First-principles data

r²SCAN-L gives Pt2Au (space group Fd-3m) a cell volume per atom of 18 Å3/atom.